First-principles data

Crystal  Space group  Functional  Refractive index at long wavelengths  Electronic permittivity  Refractive index at 589 nm  Birefringence at long wavelengths  Birefringence at 589 nm  Abbe number
Rb4H2BrCl  P2/m  r2SCAN+rVV10 shifted to the HSE06 gap  1.59  2.53  1.62  0.006  0.006  27